Computed values

transition-state theory on r2SCAN+rVV10 gives an isolated Ti adatom on strained Cu(110) (in-plane εxx = εyy = −1.5%) (remark: not checked against measurements; the prefactor is assumed, and may be tenfold off) a Γex per path for adatom exchange with a surface atom at 25 °C of 1.7e+08 s⁻¹, a Γex per path for adatom exchange with a surface atom at 100 °C of 1.2e+09 s⁻¹, a Γex per path for adatom exchange with a surface atom at 250 °C of 1.1e+10 s⁻¹ and a Γex per path for adatom exchange with a surface atom at 400 °C of 3.7e+10 s⁻¹.
transition-state theory on r2SCAN+rVV10 predicts that a Sn monomer on Au(111) (remark: this method missed its lab check on barriers; the prefactor is assumed, and may be tenfold off) has a Γex per path for adatom exchange with a surface atom at 25 °C of 1.4 s⁻¹, a Γex per path for adatom exchange with a surface atom at 100 °C of 370 s⁻¹, a Γex per path for adatom exchange with a surface atom at 250 °C of 220000 s⁻¹ and a Γex per path for adatom exchange with a surface atom at 400 °C of 7.6e+06 s⁻¹.
transition-state theory on r2SCAN+rVV10 gives a single Ge adatom on Mo(211) (remark: this method missed its lab check on barriers; the slab's magnetism may be an artefact; the prefactor is assumed, and may be tenfold off) a Γex per path for adatom exchange with a surface atom at 25 °C of 1.5e-18 s⁻¹, a Γex per path for adatom exchange with a surface atom at 100 °C of 1.8e-12 s⁻¹, a Γex per path for adatom exchange with a surface atom at 250 °C of 1.5e-05 s⁻¹ and a Γex per path for adatom exchange with a surface atom at 400 °C of 0.10 s⁻¹.
transition-state theory on RPBE with r2SCAN+rVV10's prefactor predicts that a single Hf adatom on Ir(100) (remark: the same calculation in r2SCAN+rVV10 missed its lab check on barriers; the prefactor is assumed, and may be tenfold off) has a Γex per path for adatom exchange with a surface atom at 25 °C of 5e-13 s⁻¹, a Γex per path for adatom exchange with a surface atom at 100 °C of 4.4e-08 s⁻¹, a Γex per path for adatom exchange with a surface atom at 250 °C of 0.019 s⁻¹ and a Γex per path for adatom exchange with a surface atom at 400 °C of 26 s⁻¹.
transition-state theory on PBEsol with r2SCAN+rVV10's prefactor gives an isolated Ru adatom on Ta(110) with 25% Sb in the top layer (remark: not checked against measurements; the adatom is metastable, as it's lower once it enters or rearranges the surface; probably depends on the cell's size; the added element's arrangement is assumed; the prefactor is assumed, and may be tenfold off) a Γex per path for adatom exchange with a surface atom at 25 °C of 18 s⁻¹, a Γex per path for adatom exchange with a surface atom at 100 °C of 3300 s⁻¹, a Γex per path for adatom exchange with a surface atom at 250 °C of 1.2e+06 s⁻¹ and a Γex per path for adatom exchange with a surface atom at 400 °C of 3.1e+07 s⁻¹.
transition-state theory on r2SCAN+rVV10 gives a Pt monomer on Ag(110) (remark: this method missed its lab check on barriers; the adatom is metastable, as it's lower once it enters or rearranges the surface; the prefactor is assumed, and may be tenfold off) a Γex per path for adatom exchange with a surface atom at 25 °C of 8.5e+07 s⁻¹, a Γex per path for adatom exchange with a surface atom at 100 °C of 6.4e+08 s⁻¹, a Γex per path for adatom exchange with a surface atom at 250 °C of 6.4e+09 s⁻¹ and a Γex per path for adatom exchange with a surface atom at 400 °C of 2.3e+10 s⁻¹.
transition-state theory on PBEsol gives a single Cu atom adsorbed on a pseudomorphic Co bilayer on Rh(111) (remark: not checked against measurements; the adatom is metastable, as it's lower once it enters or rearranges the surface; a lower route may have been missed; the added element's arrangement is assumed; the prefactor is assumed, and may be tenfold off) a Γex per path for adatom exchange with a surface atom at 25 °C of 1400 s⁻¹, a Γex per path for adatom exchange with a surface atom at 100 °C of 99000 s⁻¹, a Γex per path for adatom exchange with a surface atom at 250 °C of 1.3e+07 s⁻¹ and a Γex per path for adatom exchange with a surface atom at 400 °C of 1.9e+08 s⁻¹.